{"compound": "ordered Hf0.5Zr0.5O2", "space_group": "Pc", "system": "La–N complex (LaHf–NO), polar orthorhombic phase, Hf and Zr in alternate (001) planes, charge +1, spin 1/2, on the O site with 2 Hf and 2 Zr at a mean 2.19 Å, about C1 symmetry, nucleus: N with 1 O at 1.36 Å, 1 Hf at 2.15 Å, 1 Zr at 2.15 Å and 1 La at 2.64 Å, part of the defect and with the most spin", "method": "DD-PBE0 on HSE06 geometries", "remark": "this charge is never the stable one", "isotropic part of the nitrogen-14 hyperfine tensor [MHz]": 21.9, "¹⁴N anisotropic hyperfine constant b (A∥ = a + 2b) [MHz]": 34.9, "CQ(¹⁴N) [MHz]": -6.19, "N↑ − N↓ in the atom's Voronoi cell [electrons]": 0.656}
{"compound": "aluminium nitride (AlN)", "system": "C–C complex (CN–CN), charge 0, atom: C with 4 Al at 1.94 to 2.13 Å, part of the defect", "method": "PBEsol ΔSCF on r2SCAN geometries", "remark": "such values missed their lab check; less sure, as charge may have moved towards the hole", "ΔEB(C 1s) relative to C_N (q = -1) [eV]": 2.18}
{"compound": "amorphous SiO2 with 4.1 OH per nm²", "system": "reaction O-H* + O-Sn(OH)3* → (O)2Sn(OH)2* + H2O (condensation; following O-H* + SnCl4 → O-SnCl3* + HCl and then O-SnCl3* + H2O → O-SnCl2(OH)* + HCl and then O-SnCl2(OH)* + H2O → O-SnCl(OH)2* + HCl and then O-SnCl(OH)2* + H2O → O-Sn(OH)3* + HCl; the grafted Sn is bonded to one O and one OH of the surface), 1.45 nm² cell", "method": "HSE06-D3(BJ)//r2SCAN+rVV10", "remark": "not checked against measurements; one patch of a glass that a learned potential made", "Ea [eV]": 0.36, "ΔE‡_rev (adsorbed products → TS) [eV]": 0.72, "largest energy rise from any state to any later state along the reaction coordinate, including product desorption [eV]": 0.79}
{"compound": "Ti2CN", "space_group": "I41/amd", "system": "Ir migration by the vacancy mechanism, an ordered alloy, on Ti's site, paired with a vacancy of Ti", "method": "r2SCAN", "Bader atomic charge of iridium in the transition-state configuration [e]": 0.44, "μ(Ir) at the transition state [Bohr magnetons]": 0, "defect relaxation volume in the saddle-point configuration [Å³]": 7.1, "shortest Ir-C interatomic distance at the saddle point [Å]": 1.98, "shortest Ir-N interatomic distance at the saddle point [Å]": 2.11, "shortest Ir-Ti interatomic distance at the saddle point [Å]": 2.53}
{"compound": "surface-hydroxylated m-HfO2(001) (7.6 OH_br/nm²)", "system": "surface Hf atom (bonded to 6 O, and to Cl of the adsorbate; 1.1 Å below the adsorbate-free surface's top heavy atom; Hf-O 2.04 to 2.22 Å, Hf-adsorbate Cl 2.73 Å) beside intact adsorbed SiCl4, at a coverage of 0.95/nm²", "method": "PBEsol ΔSCF on r2SCAN+rVV10 geometries", "remark": "its lab check passed, but had no case like this; its calibration, in a metal, may not carry over; less sure for a transition metal in a compound", "BE(Hf 4f7/2) relative to E_vac of the surface prior to adsorption (single-line experimental calibration) [eV]": 21.45}
{"compound": "bare monoclinic ZrO2(-111)", "system": "Cl atom (bonded to Mo, and to Zr of the surface; Cl-Mo 2.59 Å, Cl-surface Zr 2.68 Å) of intact adsorbed MoOCl4, coverage 0.75 per nm²", "method": "HSE06 ΔSCF on r2SCAN+rVV10 geometries", "remark": "its lab check passed, but had no case like this; partly dissociated, with a bond stretched by over 18%", "BE(Cl 2p3/2) relative to E_vac of the surface prior to adsorption (single-line experimental calibration) [eV]": 203.63}
{"compound": "amorphous Ga-Zn oxide (Ga:Zn = 1:2)", "system": "Zn atom (bonded to 4 O at 1.93 to 2.13 Å), defect-free, quenched sample 4", "method": "LAK on r2SCAN geometries", "remark": "such values missed their lab check; a learned potential made the glass", "⁶⁷Zn C_Q [MHz]": 17.1}
{"compound": "a-In–Ga–Zn–O with cation ratio In:Ga:Zn = 5:1:3", "system": "In atom (bonded to 6 O; 2.49 Å from the defect) at interstitial H (charge -1; as a hydroxyl; nearest metals In at 2.5 Å, In at 2.5 Å, Zn at 2.5 Å, In at 2.6 Å and In at 2.7 Å)", "method": "LAK on r2SCAN geometries", "remark": "such values missed their lab check, which had only other elements; a learned potential made the glass; it may ionize in a larger cell; metals trap two of the electrons, and in HSE06 such forms are almost never as stable as charge +1; includes a lasting rearrangement of the glass", "C_Q(¹¹⁵In) [MHz]": 109}
{"compound": "the reaction SiCl2F2* → SiCl2F* + F* on Si-terminated HfSi(210) (axes b < c < a)", "method": "harmonic transition-state theory on RPBE//rev-vdW-DF2", "remark": "DFT didn't follow the whole path; the reactant is unbound in this method, so this means little", "log10 of the forward rate constant in s⁻¹ at 200 °C": 7.6, "log10 of the forward rate constant in s⁻¹ at 300 °C": 8.4, "log10 of the forward rate constant in s⁻¹ at 400 °C": 9.0}
{"compound": "the gas-phase reaction Fe(Me-amd)3 + H2O → Fe(OH)(Me-amd)2 + HMe-amd", "system": "Me-amd: N,N'-dimethylacetamidinato", "method": "transition-state theory on ωB97M(2)//PBE0-D3(BJ)", "remark": "not checked against measurements; the saddle lies below the separated products; a ground state's spin is unsure; the barrier from the reactants' complex may be much higher", "log10 k_eff (s⁻¹) per molecule at 100 Pa co-reactant pressure and 200 °C": 0.7, "log10 k_eff (s⁻¹) per molecule at 100 Pa co-reactant pressure and 300 °C": 0.9, "log10 k_eff (s⁻¹) per molecule at 100 Pa co-reactant pressure and 400 °C": 1.0}
{"compound": "boron nitride (BN)", "space_group": "F-43m", "system": "Pt diffusing interstitially, path: the lowest for long-range travel, charge 0", "method": "HSE06", "remark": "not checked against measurements", "lowest eigenvalue of the saddle-point elastic dipole tensor relative to the orientation-averaged ground state (positive for lattice expansion) [eV]": -7.1, "middle eigenvalue of ΔP = P_saddle − ⟨P_ground state⟩, with ⟨ ⟩ the average over orientations (positive for lattice expansion) [eV]": -3.3, "ΔP_max, largest principal elastic dipole of the transition state after subtracting the orientation-averaged ground-state dipole (positive for dilatation of the crystal) [eV]": 2.0}
{"compound": "HfB2", "space_group": "P6/mmm", "system": "interstitial Be", "method": "r2SCAN", "remark": "not checked against measurements; may not be converged with the cell's size; it pushes an atom of B off its site", "E_sol(Be) vs. bulk Be [eV]": 6.44}
{"compound": "indium gallium zinc oxide (InGaZnO4)", "space_group": "P2/m", "system": "Mn-on-Ga substitution (MnGa), Ga and Zn ordered in rows, charge -1, spin 5/2, about Cs symmetry, nucleus: Zn with 4 O at 1.93 to 2.01 Å, 3.33 Å from the atom with the most spin, mean of 2 alike", "method": "HSE06", "N↑ − N↓ in the atom's Voronoi cell [electrons]": 0.004, "net s-electron spin within the atom's projector augmented-wave sphere [electrons]": 0.001, "p-orbital spin population in the atom's PAW sphere [electrons]": 0.001, "d-projected spin magnetization within the atom's PAW sphere [electrons]": 0.001}
{"compound": "layer of adsorbed NO on Al-terminated D0₂₃-ZrAl3(110)", "system": "periodic surface cell of 1.47 square nanometres", "method": "RPBE//rev-vdW-DF2", "remark": "not checked against measurements; the surface itself rearranges; at best metastable in rev-vdW-DF2; lies above a mixture of thinner and denser layers in rev-vdW-DF2", "adsorption energy per adsorbate averaged over the adlayer, 6.8 per square nanometre, negative if bound [eV]": -1.69}
{"compound": "elementary step CH3CH(CH3)OH* ⟶ CH3CH(CH3)O* + H* on a Ru(0001) surface precovered with 2,4-dimethylpentadienyl (C7H11) at 1.3 nm⁻²", "system": "1.59 nm² cell, dmpd: 2,4-dimethylpentadienyl", "method": "harmonic transition-state theory on optB88-vdW//rev-vdW-DF2", "remark": "the same calculation in rev-vdW-DF2 missed its lab check on clean surfaces' barriers; may be too fast, as any rise to the separated fragments isn't counted", "log10 of the forward rate constant in s⁻¹ at 200 °C": 8.1, "log10 of the forward rate constant in s⁻¹ at 300 °C": 9.0, "log10 of the forward rate constant in s⁻¹ at 400 °C": 9.5}
{"compound": "vitreous Zr2Al2O7", "system": "one Ar atom", "method": "rev-vdW-DF2 on r2SCAN+rVV10 geometries", "remark": "not checked against measurements; a learned potential made the glass; in some cells a lower path may be missing, or one of the path's saddles is unconfirmed, so the barrier may be too low", "median percolation barrier for permeation through 5 glass cells, each measured from the free gas [eV]": 5.59, "median Ea for diffusion (highest transition state on the easiest route through the glass vs. the most stable site, n = 5 cells) [eV]": 4.07}